S at the W Σ3 (112) symmetric tilt GB with [1-10] tilt axis (bcc), solute at the W site with the most free volume, 1 atom per 0.74 nm²; DFT (r2SCAN) (remark: this method missed its lab check); segregation energy from a substitutional site in bulk W (negative if bound): -0.16 eV